1. Be at the bcc Mo Σ5 (310)[001] symmetric tilt GB, area per solute atom of 0.78 nm²: r2SCAN (remark: not checked against measurements) segregation energy to the free surface, referenced to a substitutional solute in bulk Mo, most favourable site on either fracture surface (negative favours segregation) -1.49 eV